Formula, Symmetry, System, Method, Result
CoGe, No. 221, "(110) face, 12.2 Å thick film", AM05, density of states within about 0.2 eV of the Fermi energy 0.746 states/eV per atom; spin polarisation of the electronic states near the Fermi level -5.64 %; max. atomic spin moment ms 0.605 μ_B
AuMg3, No. 194, "(0001) face, 8.6 Å thick film", LDA, density of states within about 0.2 eV of the Fermi energy 0.368 states/eV per atom
Co4Fe, No. 71, -, GGA-PBE, density of states within about 0.2 eV of the Fermi energy 0.976 states/eV per atom; spin polarisation of the electronic states near the Fermi level -68.01 %; max. atomic spin moment ms 2.594 μ_B
B19 WIr, Pmma, "(001) surface, 4.9 Å film", GGA-PBE, density of states within about 0.2 eV of the Fermi energy 0.960 states/eV per atom
Pd, -, "(111) slab, t ≈ 11 Å, outermost Pd atoms replaced with Co", GGA-PBEsol, density of states within about 0.2 eV of the Fermi energy 1.251 states/eV per atom; spin polarisation of the electronic states near the Fermi level -68.75 %; max. atomic spin moment ms 2.034 μ_B
SiZr2, No. 140, "(101) face, 10.3 Å thick film", LDA, density of states within about 0.2 eV of the Fermi energy 0.782 states/eV per atom
tetragonal Si2W, No. 139, "(101) face, 14.9 Å thick film", GGA-PBEsol, density of states within about 0.2 eV of the Fermi energy 0.379 states/eV per atom
C2SiW, No. 186, "(11-20) face, 6.2 Å thick film", GGA-PBE, density of states within about 0.2 eV of the Fermi energy 0.395 states/eV per atom
Al3NiRu, No. 107, -, GGA-PBEsol, density of states within about 0.2 eV of the Fermi energy 0.312 states/eV per atom; modulus of rigidity (Hill average) 91.74 GPa; Young's modulus (Voigt–Reuss–Hill average) 233.3 GPa; elastic constant C11 265.2 GPa; elastic constant C12 141.8 GPa; elastic constant C13 111.5 GPa
WTe2, Pmn21, "sheet, 1 layer", rVV10, density of states within about 0.2 eV of the Fermi energy 0.176 states/eV per atom
LaCu2In, Fm-3m, "(110) surface, 9.6 Å film", GGA-PBEsol, density of states within about 0.2 eV of the Fermi energy 0.707 states/eV per atom
InSb, -, "(100) film, about 12 Å thick, with P for the outermost Sb", RPBE, density of states within about 0.2 eV of the Fermi energy 0.530 states/eV per atom